When Ag<sub>3</sub>AuS<sub>2</sub> (#166) is calculated with r2SCAN+rVV10, the share of S p in the valence edge is 35 % and the share of Ag d in the valence edge is 31 %.
We ran r2SCAN+rVV10 on silver indium disulfide (#166) and found that its share of S p in the valence edge is 70 % and its share of Ag d in the valence edge is 25 %.
We ran r2SCAN+rVV10 on Ag<sub>2</sub>BaS<sub>2</sub> (#164) and found that its share of S p in the valence edge is 68 % and its share of Ag d in the valence edge is 27 %.